With r2SCAN meta-GGA, we obtain for the Σ5 (310)[001] symmetric tilt coincidence-site-lattice boundary in CsCl-type RuAl with Mn occupying the Ru site (solute replacing Ru at 1.2 Å from the GB plane, coverage of 1 atom per 0.84 nm²) (remark: not checked against measurements) an E_seg relative to a substitutional site in bulk RuAl (negative if bound) of 0.41 eV.